Simulation summary

ZnHgMgTe₃ [Imm2] (+1% strain applied along the [010] axis) was studied in DFT-LDA, where its directionally averaged hole effective mass (harmonic mean) equals 0.148 m_0.